Task: estimate the RPBE on rescaled rev-vdW-DF2 geometries result for outdiffusion of sulfur at the ZrSi₂(021) surface with Si termination (axes c < a < b, 1.6 S atoms/nm², from its most stable site 2.58 to 5.16 Å deep to that up to 2.58 Å deep) (remark: not checked against measurements; metastable, as a structure with a displaced host atom lies over 1 eV lower; a lower route may have been missed; the saddle leads to a state with a displaced host atom; not the effective barrier, as the route passes a lower minimum that would trap the atom).
Answer: energy of the saddle point relative to the starting site, without zero-point energy 0.08 eV

Q: What does BEEF-vdW on rescaled rev-vdW-DF2 geometries give for inward hopping of S at the Si termination of NbSi₂(101̄2) (1.0 S atoms/nm², from the lowest-energy site within 2.15 Å below the surface to the lowest-energy site at a depth of 2.15–4.3 Å) (remark: not checked against measurements; a host atom moved far off its site; metastable, as a structure with a displaced host atom lies over 1 eV lower; the saddle leads to a state with a displaced host atom; not the effective barrier, as the route passes a lower minimum that would trap the atom)?
A: The energy of the saddle point relative to the starting site, without zero-point energy is 0.95 eV.

Q: What does RPBE on rescaled rev-vdW-DF2 geometries give for outward F migration at the mixed Ru/Si termination of CsCl-type RuSi(110) (weakest-bound of 7 F adatoms per supercell (9.6 atoms/nm²), from its preferred site 2.15 to 4.3 Å below the surface to its preferred subsurface site in the top 2.15 Å, others still adsorbed) (remark: not checked against measurements; the saddle leads to a state with a displaced host atom; not the effective barrier, as the route passes a lower minimum that would trap the atom)?
A: The energy of the saddle point relative to the starting site, without zero-point energy is 0.23 eV.

Q: What does r²SCAN+rVV10 on rescaled rev-vdW-DF2 geometries give for inward diffusion of H at the Co/Si-terminated CoSi(100) surface (1.3 H atoms/nm², from its most stable site up to 2.15 Å deep to that 2.15 to 4.3 Å deep) (remark: not checked against measurements; the slab may have a lower magnetic state; not the effective barrier, as the route passes a lower minimum that would trap the atom)?
A: The energy of the saddle point relative to the starting site, without zero-point energy is 0.52 eV.

Task: estimate the r²SCAN+rVV10 on rescaled rev-vdW-DF2 geometries result for H migration toward the interior of molybdenum at its stepped (321) surface (10.8 H/nm² adlayer (6/cell), weakest-bound atom, subsurface ≤ 2.15 Å deep → 2.15–4.3 Å deep, most stable site of each range, rest on the surface) (remark: not checked against measurements; not the effective barrier, as the route passes a lower minimum that would trap the atom).
Answer: energy of the saddle point relative to the starting site, without zero-point energy 0.51 eV

Q: What does rev-vdW-DF2 give for outward diffusion of O at the Al/Ni-terminated NiAl(110) surface (the most weakly bound atom of an adsorbed layer of 5.7 O atoms/nm² (4 per cell), with the others left on the surface, from its most stable site 2.15 to 4.3 Å deep to that up to 2.15 Å deep) (remark: not checked against measurements; not the effective barrier, as the route passes a lower minimum that would trap the atom)?
A: The energy of the saddle point relative to the starting site, without zero-point energy is 0.25 eV.

Q: What does r²SCAN+rVV10 on rescaled rev-vdW-DF2 geometries give for P diffusing outward at the Si/Ti-terminated (131) surface of TiSi₂ in the C54 structure (with a < b < c, P at 1.4 atoms/nm², initial state the most stable site at most 2.15 Å beneath the surface, final state the most stable surface site) (remark: not checked against measurements; a host atom moved far off its site; metastable, as a structure with a displaced host atom lies over 1 eV lower; the saddle leads to a state with a displaced host atom; not the effective barrier, as the route passes a lower minimum that would trap the atom)?
A: The energy of the saddle point relative to the starting site, without zero-point energy is 0.14 eV.

Task: estimate the RPBE on rescaled rev-vdW-DF2 geometries result for inward hopping of P at the Si termination of PtSi(011) (axes b < a < c, 1.3 P atoms/nm², from its most stable site up to 2.37 Å deep to that 2.37 to 4.73 Å deep) (remark: not checked against measurements; metastable, as a structure with a displaced host atom lies over 1 eV lower; the saddle leads to a state with a displaced host atom; not the effective barrier, as the route passes a lower minimum that would trap the atom).
Answer: energy of the saddle point relative to the starting site, without zero-point energy 1.69 eV

Q: What does r²SCAN+rVV10 on rescaled rev-vdW-DF2 geometries give for inward diffusion of O at the TiN(100) surface (5.6 O/nm² adlayer (4/cell), weakest-bound atom, subsurface ≤ 2.15 Å deep → 2.15–4.3 Å deep, most stable site of each range, rest on the surface) (remark: not checked against measurements; a host atom moved far off its site; the saddle leads to a state with a displaced host atom; not the effective barrier, as the route passes a lower minimum that would trap the atom)?
A: The energy of the saddle point relative to the starting site, without zero-point energy is 2.37 eV.

Q: What does r²SCAN+rVV10 on rescaled rev-vdW-DF2 geometries give for outdiffusion of nitrogen at the NiSi₂(111) surface with Si termination (weakest-bound of 3 N adatoms per supercell (5.9 atoms/nm²), from its preferred site 2.58 to 5.16 Å below the surface to its preferred subsurface site in the top 2.58 Å, others still adsorbed) (remark: not checked against measurements; the layer reconstructs the surface, and other reconstructions may be lower; a whole plane shifted sideways, so it may depend on the slab's size; not the effective barrier, as the route passes a lower minimum that would trap the atom)?
A: The energy of the saddle point relative to the starting site, without zero-point energy is 0.46 eV.

Task: estimate the RPBE on rescaled rev-vdW-DF2 geometries result for outward migration of O at the γ-TiAl(110) surface with Al termination (indices of the four-atom cell, the most weakly bound atom of an adsorbed layer of 4.4 O atoms/nm² (3 per cell), with the others left on the surface, from its most stable site 2.15 to 5 Å deep to that up to 2.15 Å deep) (remark: not checked against measurements; the shallow and deep sites lie at nearly one depth; not the effective barrier, as the route passes a lower minimum that would trap the atom).
Answer: energy of the saddle point relative to the starting site, without zero-point energy 0.83 eV

Q: What does RPBE on rescaled rev-vdW-DF2 geometries give for O penetration into W(110) (10.5 O/nm² adlayer (6/cell), weakest-bound atom, subsurface ≤ 2.15 Å deep → 2.15–4.3 Å deep, most stable site of each range, rest on the surface) (remark: not checked against measurements; not the effective barrier, as the route passes a lower minimum that would trap the atom)?
A: The energy of the saddle point relative to the starting site, without zero-point energy is 1.52 eV.

Q: What does r²SCAN+rVV10 on rescaled rev-vdW-DF2 geometries give for out-diffusion of F toward the Si-terminated hexagonal MoSi₂(101̄1) surface (weakest-bound of 4 F adatoms per supercell (5.6 atoms/nm²), from its preferred site 2.15 to 4.3 Å below the surface to its preferred subsurface site in the top 2.15 Å, others still adsorbed) (remark: not checked against measurements; metastable, as a structure with a displaced host atom lies lower; the saddle leads to a state with a displaced host atom; not the effective barrier, as the route passes a lower minimum that would trap the atom)?
A: The energy of the saddle point relative to the starting site, without zero-point energy is 0.20 eV.

Task: estimate the RPBE on rescaled rev-vdW-DF2 geometries result for outdiffusion of fluorine at the TaSi₂(101̄2) surface with Si termination (weakest-bound of 5 F adatoms per supercell (4.9 atoms/nm²), from its preferred site 2.15 to 4.3 Å below the surface to its preferred subsurface site in the top 2.15 Å, others still adsorbed) (remark: not checked against measurements; a host atom moved far off its site; a lower route may have been missed; the saddle leads to a state with a displaced host atom; not the effective barrier, as the route passes a lower minimum that would trap the atom).
Answer: energy of the saddle point relative to the starting site, without zero-point energy 0.72 eV

Q: What does RPBE on rescaled rev-vdW-DF2 geometries give for outdiffusion of phosphorus at the CoSi₂(111) surface with Si termination (θ_P = 2.0 nm⁻², IS: lowest subsurface minimum at depth ≤ 2.58 Å, FS: lowest on-surface minimum) (remark: not checked against measurements; the thin clean slab is slightly more stable with its upper planes slid; metastable, as a structure with a displaced host atom lies over 1 eV lower; the saddle leads to a state with a displaced host atom; not the effective barrier, as the route passes a lower minimum that would trap the atom)?
A: The energy of the saddle point relative to the starting site, without zero-point energy is 0.07 eV.

Task: estimate the BEEF-vdW on rescaled rev-vdW-DF2 geometries result for penetration of atomic phosphorus into the silicon-terminated (112) surface of tetragonal-phase WSi₂ (1.2 P atoms/nm², from the lowest-energy site within 2.15 Å below the surface to the lowest-energy site at a depth of 2.15–4.3 Å) (remark: not checked against measurements; a host atom moved far off its site; metastable, as a structure with a displaced host atom lies over 1 eV lower; the saddle leads to a state with a displaced host atom; not the effective barrier, as the route passes a lower minimum that would trap the atom).
Answer: energy of the saddle point relative to the starting site, without zero-point energy 2.01 eV

Q: What does r²SCAN+rVV10 on rescaled rev-vdW-DF2 geometries give for O out-diffusion at the Pd(111) surface (9 O adatoms per cell (15.1 nm⁻²), the most weakly bound one resurfacing from its preferred site at most 2.15 Å deep to its preferred surface site while the rest remain adsorbed) (remark: not checked against measurements; a host atom moved far off its site; metastable, as a structure with a displaced host atom lies over 1 eV lower; the highest saddle may be that of a move along the surface; the saddle leads to a state with a displaced host atom; not the effective barrier, as the route passes a lower minimum that would trap the atom)?
A: The energy of the saddle point relative to the starting site, without zero-point energy is 1.77 eV.

Q: What does BEEF-vdW on rescaled rev-vdW-DF2 geometries give for out-diffusion of H at the ε-TaN(101̄1) surface terminated by N (8 H adatoms per cell (9.5 nm⁻²), the most weakly bound one resurfacing from its preferred site at most 2.15 Å deep to its preferred surface site while the rest remain adsorbed) (remark: not checked against measurements; the highest saddle may be that of a move along the surface; the saddle leads to a state with another adatom moved; not the effective barrier, as the route passes a lower minimum that would trap the atom)?
A: The energy of the saddle point relative to the starting site, without zero-point energy is 1.37 eV.

Task: estimate the rev-vdW-DF2 result for outdiffusion of chlorine at the IrSi(011) surface with Si termination (a, b, c labelled so that b < a < c, 1.3 Cl atoms per square nanometre, from the lowest-energy site no deeper than 2.15 Å to the lowest-energy site on the surface) (remark: not checked against measurements; a host atom moved far off its site; metastable, as a structure with a displaced host atom lies over 1 eV lower; a whole plane shifted sideways, so it may depend on the slab's size; a lower minimum on the inner side makes the barrier from there higher; the saddle leads to a state with a displaced host atom; not the effective barrier, as the route passes a lower minimum that would trap the atom).
Answer: energy of the saddle point relative to the starting site, without zero-point energy 0.41 eV

Task: estimate the BEEF-vdW on rescaled rev-vdW-DF2 geometries result for inward hopping of N at the Al termination of RuAl(100) (5.6 N/nm² adlayer (4/cell), weakest-bound atom, subsurface ≤ 2.15 Å deep → 2.15–4.3 Å deep, most stable site of each range, rest on the surface) (remark: not checked against measurements; metastable, as a structure with another adatom moved lies lower; a lower minimum on the outer side makes the barrier from there higher; not the effective barrier, as the route passes a lower minimum that would trap the atom).
Answer: energy of the saddle point relative to the starting site, without zero-point energy 1.44 eV

Task: estimate the r²SCAN+rVV10 on rescaled rev-vdW-DF2 geometries result for near-surface diffusion of H deeper into Ni/Si-terminated NiSi(111) (cell axes with b < a < c, weakest-bound atom of 10.4 H/nm² adsorbed (8 per cell), the other adatoms kept on the surface, from the most stable site within the top 2.15 Å to the most stable site 2.15–4.3 Å below the surface) (remark: not checked against measurements; not the effective barrier, as the route passes a lower minimum that would trap the atom).
Answer: energy of the saddle point relative to the starting site, without zero-point energy 0.86 eV